Simulation summary

## Ca2PtNi3 [R-3m]
hybrid DFT (HSE06) results
bulk modulus: 106 GPa

## MoTaSSe<sub>3</sub> [P-3m1, #164], under 8 GPa pressure
HSE06+D3(BJ) results
calculated band gap: 0.00 eV

## GaMgCr<sub>4</sub> [P4/nmm, #129]
PET-OMat-S (machine-learned potential) results
remark: not the ground state
bulk modulus: 90 GPa

## NiPtFeMn [Pmmm, #47]
vdW-DF2 results
net moment: 1.55 μB/atom